Simulation summary

| Crystal | Space group | Case | Functional | Remark | Work function [eV] | expt. |
|---|---|---|---|---|---|---|
| Ta₂ZrC₃ | Immm, #71 | (001) slab, 14.5 Å thick | PBE | - | 4.23 | - |
| Hg2PI | R3m | sheet, 1 layer | vdW-DF-cx | doubtful | 3.91 | - |
| rock-salt AlN | - | (110) slab, 4.3 Å thick | PBEsol | - | 4.41 | AlN (P63mc): work function 4.7 eV |
| Ni₂CaAs₂ | I4/mmm, #139 | (100) slab, 4.1 Å thick | PW91 | - | 4.77 | - |